Calculated properties

## Ba2Cd2BiAsF2 (space group P4mm), -1% biaxial strain in the (001) plane
PBE results
electron effective mass m*: 0.21 m0

## zinc blende AlAs (space group F-43m), -3% biaxial strain in the (001) plane
MACE-MPA-0 (machine-learned potential) results
strain energy: 13.18 meV per atom
direction-averaged in-plane stress σip (positive for tension): -3.015 GPa

## YMn2Al2 (space group Imma)
PBE results
cell length a: 4.136 Å
lattice parameter b: 6.275 Å
c-axis lattice parameter: 12.81 Å

## InGaAl2N4 (space group P-42m)
optB86b-vdW results
lowest optical phonon frequency at Γ (imaginary shown as negative): 152.3 cm⁻¹

## SnGeSeS3 (space group P1), -1.5% uniaxial strain along [001], other dimensions held
r2SCANh results
computed direct gap Eg,dir: 2.769 eV

## ordered PtGe0.125Si0.875 (space group Cm), +1% biaxial strain in the (010) plane
LDA results
N(E) within ~0.4 eV of EF: 0.270 states/eV per atom

## CdHg3Se2Te2 (space group Pm), -2.4% biaxial strain in the (001) plane
PBEsol results
distance from Te to its farthest first-shell neighbor: 2.822 Å
strain component in the direction normal to (001): 2.129 %

## PdCo3 (space group Cmmm)
TPSS results
magnetization M: 1.42 μ_B/atom

## wurtzite AlN, on the lattice of GaN
PBEsol results
ε(0): 9.6
experimental value: unstrained AlN (P63mc): static permittivity 8.8 (at 10 GHz)

## Mn4CoBi2 (space group I4/mcm)
PBE results
ΔHf: 0.22 eV/atom

## LiCl (space group P63mc)
PBE results
computed Eg: 5.95 eV
experimental value: LiCl (NaCl structure, Fm-3m): band gap 9.5 eV (approximate value)

## ordered Ta0.5Nb0.5P (space group Pmm2), +1.6% uniaxial strain along [010]
PBE results
mean atomic volume: 16.0 Å³/atom

## rhombohedral BaTiO3, +4.5% shear strain between [0001] and [11-20]
PBEsol0 results
computed Eg: 4.41 eV
experimental value: BaTiO3 (P4mm): band gap 3.3 eV (n-type)

## ordered PtS0.5Te0.5, isolated sheet, +1% uniaxial strain along a shortest lattice vector, other dimensions held
WC results
computed Eg: 0.00 eV

## PbHgTe2 (space group R-3m), at 1 GPa
r2SCAN results
cell length a: 4.451 Å
c-axis lattice parameter: 21.53 Å
crystallographic density Dx: 8.942 g/cc
average nearest-neighbour interatomic distance: 3.105 Å

## LaYAl2O6 (space group I-42m), -1.5% biaxial strain in the (001) plane
PBEsol results
electron effective mass m*: 0.63 m0

## Y3InN4 (space group Cmmm)
PET-OMat-S+D3(BJ) (machine-learned potential) results
ΔHf: -1.42 eV/atom

## ordered TiSi0.5Ge0.5 (space group Pmmm)
PBEsol results
mean atomic volume: 14.9 Å³/atom

## ordered Ge0.75Si0.25 (space group P-4m2), +1.5% shear strain between [100] and [001]
GFN1-xTB (tight binding) results
lowest optical phonon frequency at Γ (imaginary shown as negative): 70.18 cm⁻¹

## ZrGe3O8 (space group P2/c), P2/c order with 50% unlike pairs
PBE results
remark: doubtful: it includes the strain energy of another functional's geometry
ΔHf: -1.96 eV/atom

## Cd2TiSnO6 (space group R3)
MACE-MPA-0 (machine-learned potential) results
mean atomic volume: 12.9 Å³/atom

## MnPtPdNi (space group Pmmm)
PBE results
N(E) within ~0.2 eV of EF: 0.905 states/eV per atom
Fermi velocity averaged over the Fermi surface: 3.115 10⁵ m/s
degree of spin polarisation around EF: -5.66 %
largest single-site spin moment (m_max): 3.539 μ_B

## Ba2CdAs2 (space group Cmc21)
revPBE results
remark: doubtful: it includes the strain energy of another functional's geometry
ΔHf: -1.04 eV/atom

## ordered Ga0.5Al0.5P (space group P3m1), at 6 GPa
r2SCAN results
mean atomic volume: 19.2 Å³/atom

## Y3AlN4 (space group R-3m), on the lattice of Y3ScN4
SevenNet-0 (machine-learned potential) results
elastic constant C44: 68.20 GPa

## Sc2AlN3 (space group P-3m1), P-3m1 order with 17% unlike pairs
PBEsol results
ΔE relative to the P-3m1 ordered structure (33% unlike pairs): 2.524 meV per atom

## PtHg2GaPb2 (space group R-3m), +1.5% shear strain between [0001] and [11-20]
PBE results
average nearest-neighbour interatomic distance: 2.916 Å
smallest first-neighbour distance of mercury: 2.920 Å
distance from Hg to its farthest first-shell neighbor: 3.492 Å

## Li2AgHF2 (space group P-3m1)
PET-MAD-S 1.6 (machine-learned potential) results
bulk modulus B: 57 GPa

## Sn4SOSeTe (space group Pm)
rVV10 results
remark: doubtful: the gap is so narrow that the bands may be inverted
orientationally averaged effective hole mass (harmonic average): 0.436 m0

## YScAuGa (space group F-43m)
WC results
N(E) within ~0.4 eV of EF: 0.780 states/eV per atom

## CaVS3 (space group P4mm), spins alternating (001) planes
PBE results
cell length a: 4.445 Å
c-axis lattice parameter: 5.728 Å
crystallographic density Dx: 2.747 g/cc
average nearest-neighbour interatomic distance: 2.371 Å

## Sr3CrN3 (space group P63/m), +3% uniaxial strain along [1-100]
PET-OMat-S (machine-learned potential) results
strain energy: 1.991 meV per atom
uniaxial normal stress (compression negative): 0.965 GPa